DFT results

Rh_Zn in LN-type zinc metatitanate (1 in 8) was studied in r2SCAN+D3(BJ)-ATM, where its ΔE_sub equals 3.07 eV.